At the RPBE//rev-vdW-DF2 level, the reaction Mo((CH3)3CN)(N(CH3)2)* → Mo((CH3)3CN)* + N(CH3)2* on Si-terminated tetragonal MoSi2(112) (remark: this method puts whole depositions too far uphill) shows a reaction energy for separately adsorbed reactants and products of -0.23 eV. At the r2SCAN meta-GGA level, an O atom (bonded to 1 In, 1 Ga and 2 Zn; 3.21 Å from the defect) at an O vacancy (charge +2; the missing O was bonded to 2 In, 1 Ga and 1 Zn; nearest metals Ga at 2.2 Å, In at 2.3 Å, In at 2.6 Å, Zn at 3.7 Å and Zn at 3.7 Å) in low-density a-InGaZnO4 model with ρ = 5.53 g·cm⁻³ (remark: such values missed their lab check; a learned potential made the glass; includes a lasting rearrangement of the glass) shows an oxygen-17 quadrupolar coupling C_Q of -3.76 MHz and a ηQ of 0.83. At the ωB97M-V//ωB97X-D3(BJ) level, gaseous Zr(NEtMe)2 (name: bis(ethylmethylamido)zirconium) (remark: a ground state's spin is unsure; spin-contaminated) shows a triplet energy relative to the singlet (without ZPE) of 0.14 eV. According to HSE06 on r²SCAN geometries, an O atom (bonded to 3 In and 1 Zn; 3.48 Å from the defect) at an O vacancy holding one H (charge -1; as H on metal; the missing O was bonded to 2 In and 1 Ga; nearest metals Ga at 1.5 Å, In at 1.7 Å, In at 2.3 Å, Ga at 3.8 Å and In at 3.9 Å) in In-Ga-Zn oxide (amorphous, 2:1:1 metal atomic ratio) (remark: such values missed their lab check; a learned potential made the glass; metals trap two of the electrons, and in HSE06 such forms are almost never as stable as charge +1) has an oxygen-17 quadrupolar coupling C_Q of -2.24 MHz. According to rev-vdW-DF2, the reaction RuOF4(g) + 1/2 chd(g) → Ru(s) + 1/3 C6H6(g) + CF2O(g) + 2 HF(g) (chd: 1,3-cyclohexadiene) (remark: this method missed its lab check, putting depositions too far uphill) has a ΔE_elec of reaction of -3.12 eV, a reaction free energy at 200 °C with each gas at 1 bar of -4.36 eV, a reaction free energy at 300 °C with each gas at 1 bar of -4.61 eV and a reaction free energy at 400 °C with each gas at 1 bar of -4.85 eV. At the transition-state theory on rev-vdW-DF2//r²SCAN+rVV10 level, the etch step (*O)2SiF2 + HF(g) + HF(g) → (*O)SiF3 + *OH + HF(g) (HF breaking the Si-O back bond, with a second HF as the proton's relay; once the site has reacted with 1 HF) on hydroxylated α-cristobalite SiO2(101) surface with a single-silanol density of 4.9 OH/nm² (1.63 nm² cell) (remark: r2SCAN+rVV10 missed its lab check on barriers; a higher saddle may lie on the way) shows a lg(k/s⁻¹) at 25 °C, reactant already adsorbed of -12.1, a lg(k/s⁻¹) at 250 °C, reactant already adsorbed of -2.0 and a lg(k/s⁻¹) at 600 °C, reactant already adsorbed of 3.3. At the DD-RSH-CAM level, the point defect Al_i in tetragonal PbTiO3 (P4mm, No. 99) (remark: a lower state may be missing; this method missed its lab check on levels) shows a 300 K emission peak width (FWHM) for capture of a VBM hole by the +2 charge state of 0.76 eV. At the rev-vdW-DF2 level, a single Mo-for-Si substitution in the terminating Co/Si plane of CoSi(100) shows a vertical position of Mo above the clean surface's outermost atoms of 0.16 Å, a Mo off-centering distance of 0.21 Å, a closest molybdenum–cobalt contact distance of 2.37 Å, a closest molybdenum–silicon contact distance of 2.67 Å, a q_Bader(Mo) of 0.54 e and a maximum relaxation distance of any host atom of 0.09 Å. At the r²SCAN+rVV10 level, the removal of one surface atom as AlF3(g) on fluorinated α-Al2O3(0001) (15.3 bridging F nm⁻²) after exchange of 1.5 O nm⁻² for 2 F apiece (1.37 nm² cell) (remark: not checked against measurements; a rebuilt layer, which a real surface needn't reach; an upper bound) shows an energy cost of removal at the easiest site found, with any ligands abstracted from the surface of 3.37 eV. At the r²SCAN-D4//ωB97X-D3(BJ) level, the gas-phase dissociative ionization e⁻ + InF3(PMe3) → InF3 + PMe3⁺ + 2 e⁻ (remark: not checked against measurements) shows a thermochemical reaction threshold ΔE(0 K) of 9.20 eV. According to r2SCAN meta-GGA, zinc-blende SiC (3C, F-43m) with 3.7% Sb substitution on the Si sublattice (1.8×10²¹ dopants/cm³) (periodic array of neutral dopants, at the undoped r2SCAN lattice) (remark: the same calculation in HSE06 missed its lab check) has a spin–orbit coupling (SOC) correction to the optical mass for rigid-band filling of the pure host to the same electron density of 0.0 %. According to DFT-LDA, polar orthorhombic (Pca21) HfO2 with Ce on 6.25% of the cation sites ((111) film at +1% biaxial strain, one quasi-random Hf30Ce2O64 cell, uniform polarization reversal through the tetragonal structure) (remark: the same calculation in r2SCAN+rVV10 missed its lab check; real films switch at far lower fields) has an intrinsic Ec from the steepest slope of the path (forward) of 15.0 MV/cm and an Ec (intrinsic, max. path slope, backward) of 15.0 MV/cm. According to RPBE//rev-vdW-DF2, the reaction Mo((CH3)3CN)2(N(CH3)2)2(g) → Mo(s) + 2 CH3C(CH2)CH3(g) + 4 HCN(g) + 5 H2(g) (remark: this method missed its lab check, putting depositions too far uphill) has a ΔE_elec of reaction of 7.17 eV, a reaction free energy at 200 °C with each gas at 1 bar of -1.15 eV, a reaction free energy at 300 °C with each gas at 1 bar of -2.58 eV and a reaction free energy at 400 °C with each gas at 1 bar of -4.02 eV. According to transition-state theory on rev-vdW-DF2//r²SCAN+rVV10, the reaction O-H* + MoCl5 → O-MoCl4* + HCl at a full inhibitor layer of aniline (bound by aniline + OH* → C6H6N* + H2O; 2.7 per nm²) on amorphous TiO2 film surface with an areal OH density of 4.1/nm² (1.46 nm² cell, gas at 10 Pa) (remark: not checked against measurements; from a constrained structure, not a true saddle; its electronic state is in doubt; one patch of a glass that a learned potential made; the products lie above the transition state; with estimated vibrations) has a log10 of the surface reaction rate constant relative to the adsorbed state, k in s⁻¹, T = 400 °C of 5.4. At the DFT-LDA level, polar orthorhombic (Pca21) HfO2 with Sc on 6.25% of the cation sites and Ta on 6.25% of the cation sites (stress-free, one quasi-random Hf28Sc2Ta2O64 cell, uniform polarization reversal through the tetragonal structure) (remark: not checked against measurements) shows a polarisation switching barrier of 79.2 meV per formula unit, an energy of the polarization-reversed state with respect to the starting state, for a fixed dopant arrangement of -1.1 meV per formula unit and a spontaneous polarization Ps (half the switched charge along c) of 57.3 μC cm⁻². According to ωB97X-D3(BJ), the gas-phase reaction Hf(CH3)2Cp2 + Si(NH2)4 → Hf(NHSi(NH2)3)(CH3)Cp2 + CH4 (second reactant: a molecular model of an amino group; surface modeled: silicon nitride) has an activation entropy at 298 K and 1 bar relative to the separated reactants on the singlet surface of -204.6 J/(mol K) and a ZPE(TS) − ΣZPE(isolated reactants) for the singlet path of 1.5 kJ/mol. At the ωB97X-D3(BJ) level, the product complex of the gas-phase protolysis Cu(Me-amd) + HI → CuI + HMe-amd (singlet; HMe-amd: N,N'-dimethylacetamidine, Me-amd: N,N'-dimethylacetamidinate) shows a ΔS with respect to the free reactants at 298 K and 1 bar of -151.7 J/(mol K) and a Hirshfeld partial charge summed over the first reactant's atoms of 0.32 e. At the RPBE level, Ta-Si divacancy in TaSi2 (P6222) (remark: the same calculation in r2SCAN missed its lab check on diffusion in compounds) shows an effective E_f of the defect in stoichiometric material at 300 °C of 3.53 eV. At the PBE0-D3(BJ)//ωB97X-D3(BJ) level, gaseous Mo(O)EtCl (name: chloro(ethyl)oxomolybdenum) (remark: not checked against measurements) shows a vertical detachment energy of the rearranged anion of 2.42 eV. At the harmonic transition-state theory on optB88-vdW//rev-vdW-DF2 level, the reaction AlCl₃F(a) → AlCl₂F(a) + Cl(a) on Al-terminated γ-TiAl(110) (remark: the same calculation in rev-vdW-DF2 missed its lab check on barriers) shows a log10 of the forward rate coefficient in s⁻¹ at 200 °C of 12.4, a log10 of the forward rate coefficient in s⁻¹ at 300 °C of 12.4, a log10 of the forward rate coefficient in s⁻¹ at 400 °C of 12.4 and a log10 of the reverse reaction rate per site in s⁻¹ at unit coverages and 300 °C of 10.1. According to r²SCAN+rVV10, monoclinic (P21/c) Hf0.5Zr0.5O2 with Ba on 6.25% of the cation sites and compensating vacancies on 3.12% of the O sites (clamped to the polar phase's (111) plane at -2% biaxial strain, in its own lowest orientation, one quasi-random Hf15Zr15Ba2O62 cell) (remark: not checked against measurements) has a minimum pseudocubic lattice parameter of 5.113 Å, an intermediate-length cell edge in the pseudocubic setting of 5.145 Å and a largest of the three pseudocubic cell lengths of 5.327 Å. According to LAK on r²SCAN geometries, a Ga atom (neighbours O at 1.82, 1.83 and 1.89 Å; H at 1.72 Å; nearest metal Ga at 3.03 Å; 1.72 Å from the defect) at an O vacancy holding one H (charge +1; as H on metal; the missing O was bonded to 1 Ga and 2 Zn; nearest metals Ga at 1.9 Å, Zn at 2.0 Å, Zn at 2.3 Å, In at 3.0 Å and Ga at 3.4 Å) in amorphous In-Ga-Zn oxide (In:Ga:Zn = 5:1:3) (remark: such values missed their lab check; a learned potential made the glass) has a ⁷¹Ga quadrupole coupling C_Q (eQV_zz/h) of 20.7 MHz and a ηQ of 0.47. At the vdW-DF2 level, SnCl4 adsorbed on TiN(111), with a full layer of NH in the places of the next N (coverage 1.08 per nm², reacted: split into SnCl3 (unbound) and Cl (on Ti), 1 Sn-Cl bond opened) (remark: not checked against measurements; an idealized termination; other products may be lower) shows a reactive chemisorption energy, gas-phase reference (negative = exothermic) of -3.28 eV. According to r²SCAN+rVV10, single Sc adatom on a free-standing h-BN monolayer containing a single B vacancy (remark: not checked against measurements; leaving the opening costs more) has a trans-sheet penetration energy barrier measured from the as-landed position of 2.14 eV.